DFT results

We ran r2SCAN meta-GGA on argon at a Σ = 17 (410)[001] symmetrical tilt boundary in an fcc copper bicrystal (most energetically favourable site, 1 impurity atom per 0.79 nm²) and found that its nearest Cu neighbor distance of the Ar solute is 2.75 Å, its Bader charge of the Ar solute is -0.11 e and its Voronoi volume VV of solute Ar is 16.8 Å^3.